DFT results

Q: What does BEEF-vdW give for a (101) thin film of Ag-In compound Ag$_2$In (film thickness ~8 Å, {610}-oriented with respect to the parent cubic axes, Au in place of the outermost In)?
A: The computed band gap is 0.00 eV.